Calculated properties

formula; space group; case; theory; work function [eV]
Ti2Au2C (titanium gold carbide); R-3m; (11-20)-oriented surface, 10.6 Å film; r2SCAN; 3.89